Calculated properties

Hf4PtGa3 [Pmm2], neutral Ga vacancy (site 3 of 3), 32-atom cell, from the pure elements by r2SCAN+SOC (remark: doubtful: it includes the strain energy of another functional's geometry) -> ΔE_f 2.9 eV
Ta3TeI7 [P6_3mc] by rVV10 -> CBM effective mass 0.88 m_0
Ni3Al [Pmmn], (001) surface, 8.6 Å film by SCAN+rVV10 (remark: doubtful: it includes the strain energy of another functional's geometry) -> surface energy per unit area 2.4 J/m^2
wurtzite-stannite Cu2CdSnS4, mercury substitutional on cadmium (Hg(Cd)), 1 out of 4 by SevenNet-l3i5 (machine-learned potential) -> substitutional energy 0.9 eV